In3Al2P4N in R3m by GFN1-xTB (tight binding) -> VRH shear modulus G 21.28 GPa, Young's modulus E in the Hill approximation 57.68 GPa, second-order elastic constant C11 89.01 GPa, second-order elastic constant C12 55.83 GPa, second-order elastic constant C13 45.90 GPa, second-order elastic constant C33 127.4 GPa
ordered In₀.₈Al₀.₂As in R3m by GGA-PBEsol -> VRH shear modulus G 28.25 GPa, Young's modulus E in the Hill approximation 72.95 GPa, second-order elastic constant C11 101.2 GPa, second-order elastic constant C12 39.62 GPa, second-order elastic constant C13 33.11 GPa, second-order elastic constant C33 109.5 GPa
Ta3Pt in Pm-3n by MACE-MPA-0 (machine-learned potential) -> VRH shear modulus G 105.1 GPa, Young's modulus E in the Hill approximation 282.9 GPa, second-order elastic constant C11 493.5 GPa, second-order elastic constant C12 210.5 GPa, second-order elastic constant C44 86.05 GPa, Voigt-Reuss-Hill Poisson ratio ν_VRH 0.345
Cs₂Rb₂Li₂BiSb in Pm by SevenNet-l3i5+D3(BJ) (machine-learned potential) (remark: doubtful: it relaxed to a cell whose proportions differ from the given one's by over 8%) -> VRH shear modulus G 7.36 GPa, Young's modulus E in the Hill approximation 19.02 GPa, highest zone-center phonon frequency of the computed cell 475.8 1/cm, enthalpy of mixing ΔH_mix from the P21/m end members CsRbLiSb and CsRbLiBi 1.398 meV/atom, Voigt-Reuss-Hill Poisson ratio ν_VRH 0.291, longitudinal sound speed in the polycrystalline material 2.493 km s⁻¹